First-principles data

* Si [Fd-3m], interstitial Cr at the 90° Shockley partial, Burgers vector 1/6⟨112⟩, line along ⟨110⟩, glide plane (111), core structure: glide set, with the single-period reconstruction, one defect per 15.4 Å of line: r²SCAN (remark: this method missed its lab check; the clean core has a lower form, which was corrected for) defect–dislocation binding energy for q = +1, positive for attraction 0.37 eV, defect–dislocation binding energy for q = 0, positive for attraction 0.67 eV
* cubic elemental rhodium (Rh) [#225], Mo_Rh at the 1/2⟨110⟩ edge dislocation, Burgers vector b = 1/2⟨110⟩, ξ = ⟨112⟩, glide on (111), linear defect density of 1 per 9.3 Å: PBEsol (remark: the same calculation in r2SCAN missed its lab check in other metals) binding energy to the dislocation (positive = attractive) 0.27 eV
* SiC [P63mc], interstitial C at the Si core of the basal 90° Shockley partial, 4H polytype, Burgers vector 1/3⟨1-100⟩, line along ⟨11-20⟩, glide plane (0001), core structure: glide set, with the double-period reconstruction, one defect per 12.3 Å of line: HSE06 on r²SCAN geometries (remark: the same calculation in r2SCAN missed its lab check in Si; the core shifts or is rebuilt, so it depends on the defects' spacing) E_b to the dislocation (E_b > 0 attractive), E_F − E_VBM = 0.6 eV 3.65 eV, E_b to the dislocation (E_b > 0 attractive), E_F − E_VBM = 2.91 eV 4.14 eV
* cubic iridium (Ir) [#225], Ge_Ir at the 1/2⟨110⟩ edge dislocation, Burgers vector b = 1/2⟨110⟩, ξ = ⟨112⟩, glide on (111), linear defect density of 1 per 9.4 Å: r²SCAN on PBEsol geometries (remark: this method missed its lab check in other metals) binding energy to the dislocation (positive = attractive) 1.02 eV
* InP [F-43m], Si on In's site at the In core of the 90° Shockley partial, Burgers vector 1/6⟨112⟩, line along ⟨110⟩, glide plane (111), core structure: glide set, with the double-period reconstruction, one defect per 16.7 Å of line: r²SCAN (remark: this method missed its lab check in Si; includes the potential of a charged line, which depends on the cell) defect–dislocation binding energy for q = +1, positive for attraction 0.67 eV
* cubic aluminium (Al) [#225], Ru_Al at the 1/2⟨110⟩ edge dislocation, Burgers vector b = 1/2⟨110⟩, ξ = ⟨112⟩, glide on (111), linear defect density of 1 per 9.8 Å: RPBE on PBEsol geometries (remark: the same calculation in r2SCAN missed its lab check) binding energy to the dislocation (positive = attractive) 0.19 eV
* GaN [P63mc], interstitial H at the threading mixed (a+c) dislocation, Burgers vector 1/3⟨11-23⟩, line along [0001], glide plane (1-100), lowest core structure found, one defect per 10.4 Å of line: HSE06 on r²SCAN geometries (remark: the same calculation in r2SCAN missed its lab check in Si; may not be converged with the cell's size; the clean core glided as it trapped holes) E_b to the dislocation (E_b > 0 attractive), E_F − E_VBM = 1 eV 2.39 eV, E_b to the dislocation (E_b > 0 attractive), E_F − E_VBM = 2.79 eV 3.56 eV
* cubic molybdenum (Mo) [#229], substitutional Cu on the Mo site at an edge dislocation with a ⟨100⟩ Burgers vector, b = ⟨100⟩, line direction ⟨011⟩, slip plane (011), defect spacing of 8.9 Å along the line: PBEsol (remark: the same calculation in r2SCAN missed its lab check in other metals) binding energy to the dislocation (positive = attractive) 1.66 eV
* cubic gallium monoarsenide (GaAs) [#216], substitutional As on the Ga site at the Ga-core 90° Shockley partial, Burgers vector 1/6⟨112⟩, line along ⟨110⟩, glide plane (111), core structure: glide set, with the double-period reconstruction, one defect per 16.0 Å of line: r²SCAN (remark: this method missed its lab check in Si; includes the potential of a charged line, which depends on the cell) E_b to the dislocation (E_b > 0 attractive), E_F − E_VBM = 0.21 eV 1.83 eV, E_b to the dislocation (E_b > 0 attractive), E_F − E_VBM = 0.82 eV 1.25 eV
* cubic copper (Cu) [#225], Y_Cu at the 60° 1/2⟨110⟩ dislocation, Burgers vector b = 1/2⟨110⟩, ξ = ⟨110⟩, glide on (111), linear defect density of 1 per 7.6 Å: RPBE on PBEsol geometries (remark: the same calculation in r2SCAN missed its lab check) binding energy to the dislocation (positive = attractive) 0.73 eV
* Ta [Im-3m], interstitial C at the 1/2⟨111⟩ screw dislocation, Burgers vector 1/2⟨111⟩, line along ⟨111⟩, one defect per 8.5 Å of line: RPBE on PBEsol geometries (remark: the same calculation in r2SCAN missed its lab check) binding energy to the dislocation (positive = attractive) 0.42 eV
* hexagonal cobalt metal (Co) [#194], Os at an Co lattice site, (0001)⟨11-20⟩ edge dislocation,, Burgers vector b = 1/3⟨11-20⟩, dislocation line ∥ ⟨1-100⟩, glide plane (0001), defect spacing along the line 8.7 Å: r²SCAN on RPBE geometries (remark: this method missed its lab check in other metals; this method wrongly puts fcc cobalt below hcp) binding energy to the dislocation (positive = attractive) 0.12 eV